Computed values

Crystal & Space group & Functional & Volume [Å³/atom] \\
\hline
CoNiCu & #12 & PBEsol & 10.7 \\
Tl₂ZnI₂Cl₂ & #4 & PET-OMAD-S (machine-learned potential) & 32.9 \\